Computed values

[r2SCAN] wurtzite aluminium nitride, rhenium at the aluminum position (ReAl), ground-state configuration in each charge state (remark: not checked against measurements): lowest eigenvalue of the elastic dipole tensor in charge state 0 (positive for lattice expansion) = 0.9 eV, intermediate eigenvalue of the elastic dipole tensor in charge state 0 (positive for lattice expansion) = 8.3 eV, largest eigenvalue of the defect force-dipole tensor at charge 0 (positive when the defect expands the lattice) = 8.3 eV
[r2SCAN] β-gallium sesquioxide, hydrogen-hydrogen pair (Hᵢ–Hᵢ), ground-state configuration in each charge state (remark: not checked against measurements): lowest eigenvalue of the elastic dipole tensor in charge state 0 (positive for lattice expansion) = 5.8 eV, intermediate eigenvalue of the elastic dipole tensor in charge state 0 (positive for lattice expansion) = 6.9 eV, largest eigenvalue of the defect force-dipole tensor at charge 0 (positive when the defect expands the lattice) = 10.0 eV
[r2SCAN] indium gallium zinc oxide (InGaZnO₄) (P2/m), lithium-lithium pair (LiZn–LiZn), ordered-cation model, ground-state structure for each q (remark: the pair may not be bound; not checked against measurements): minimum principal component of the elastic dipole tensor, charge state -2, Fermi level at the valence band maximum (positive for expansion) = -12.3 eV, middle principal elastic dipole moment at charge -2, Fermi level at VBM (sign convention: positive expands the crystal) = -3.6 eV, P_1 in the -2 charge state for E_F = E_v (elastic dipole principal values ordered P_1 ≥ P_2 ≥ P_3, positive for dilatation of the crystal) = -1.6 eV
[r2SCAN] 4H-carborundum (P6₃mc), manganese at the silicon position (MnSi), ground-state configuration in each charge state (remark: not checked against measurements): lowest eigenvalue of the elastic dipole tensor in charge state 0 (positive for lattice expansion) = 1.3 eV, intermediate eigenvalue of the elastic dipole tensor in charge state 0 (positive for lattice expansion) = 1.3 eV, largest eigenvalue of the defect force-dipole tensor at charge 0 (positive when the defect expands the lattice) = 9.1 eV
[r2SCAN] HfO2 (Pca21), interstitial Al, in the lowest form on its migration path (remark: not checked against measurements): minimum principal component of the elastic dipole tensor, charge state +1, Fermi level at the valence band maximum (positive for expansion) = 9.8 eV, middle principal elastic dipole moment at charge +1, Fermi level at VBM (sign convention: positive expands the crystal) = 12.8 eV, P_1 in the +1 charge state for E_F = E_v (elastic dipole principal values ordered P_1 ≥ P_2 ≥ P_3, positive for dilatation of the crystal) = 23.1 eV
[DD-r2SCAN] β-trisilicon tetranitride, vanadium at the silicon position, ground-state configuration in each charge state (remark: the supercell may bias an open shell's anisotropy; not checked against measurements): lowest eigenvalue of the elastic dipole tensor in charge state 0 (positive for lattice expansion) = 7.0 eV, intermediate eigenvalue of the elastic dipole tensor in charge state 0 (positive for lattice expansion) = 9.4 eV, largest eigenvalue of the defect force-dipole tensor at charge 0 (positive when the defect expands the lattice) = 12.5 eV
[HSE06] monoclinic zirconium(IV) oxide (P2₁/c), hydrogen-magnesium pair (Hᵢ–Mg_Zr), ground-state configuration in each charge state (remark: not checked against measurements): minimum principal component of the elastic dipole tensor, charge state -1, Fermi level at the valence band maximum (positive for expansion) = -2.6 eV, middle principal elastic dipole moment at charge -1, Fermi level at VBM (sign convention: positive expands the crystal) = -1.9 eV, P_1 in the -1 charge state for E_F = E_v (elastic dipole principal values ordered P_1 ≥ P_2 ≥ P_3, positive for dilatation of the crystal) = 4.6 eV
[PBEsol] carbon (C) (Fd3̄m), bromine interstitial defect (Brᵢ), in the energetically most favorable arrangement on its migration route (remark: depends on the cell's size; the same calculation in r2SCAN missed its lab check): minimum principal component of the elastic dipole tensor, charge state -1, Fermi level at the valence band maximum (positive for expansion) = 55.9 eV, middle principal elastic dipole moment at charge -1, Fermi level at VBM (sign convention: positive expands the crystal) = 57.3 eV, P_1 in the -1 charge state for E_F = E_v (elastic dipole principal values ordered P_1 ≥ P_2 ≥ P_3, positive for dilatation of the crystal) = 98.9 eV
[r2SCAN] c-elemental silicon, oxygen-zinc pair (Oᵢ–Zn_Si), ground-state configuration in each charge state: minimum principal component of the elastic dipole tensor, charge state -1, Fermi level at the valence band maximum (positive for expansion) = 0.0 eV, middle principal elastic dipole moment at charge -1, Fermi level at VBM (sign convention: positive expands the crystal) = 6.2 eV, P_1 in the -1 charge state for E_F = E_v (elastic dipole principal values ordered P_1 ≥ P_2 ≥ P_3, positive for dilatation of the crystal) = 16.0 eV
[HSE06] α-quartz silicon(IV) oxide, silver interstitial defect (Agᵢ), ground-state configuration in each charge state (remark: a doubtful state; not checked against measurements): minimum principal component of the elastic dipole tensor, charge state -1, Fermi level at the valence band maximum (positive for expansion) = 5.4 eV, middle principal elastic dipole moment at charge -1, Fermi level at VBM (sign convention: positive expands the crystal) = 8.8 eV, P_1 in the -1 charge state for E_F = E_v (elastic dipole principal values ordered P_1 ≥ P_2 ≥ P_3, positive for dilatation of the crystal) = 16.3 eV
[HSE06] zinc-blende SiGe (F-43m), Hg on Si's site, an ordered alloy, in its lowest form at each charge (remark: not checked against measurements): minimum principal component of the elastic dipole tensor, charge state -1, Fermi level at the valence band maximum (positive for expansion) = 0.7 eV, middle principal elastic dipole moment at charge -1, Fermi level at VBM (sign convention: positive expands the crystal) = 8.5 eV, P_1 in the -1 charge state for E_F = E_v (elastic dipole principal values ordered P_1 ≥ P_2 ≥ P_3, positive for dilatation of the crystal) = 8.5 eV
[r2SCAN] zincite (zinc monoxide), hydrogen-vacancy pair (Hᵢ–Vac_Zn), ground-state configuration in each charge state (remark: not checked against measurements): minimum principal component of the elastic dipole tensor, charge state -1, Fermi level at the valence band maximum (positive for expansion) = -2.8 eV, middle principal elastic dipole moment at charge -1, Fermi level at VBM (sign convention: positive expands the crystal) = -1.7 eV, P_1 in the -1 charge state for E_F = E_v (elastic dipole principal values ordered P_1 ≥ P_2 ≥ P_3, positive for dilatation of the crystal) = -1.0 eV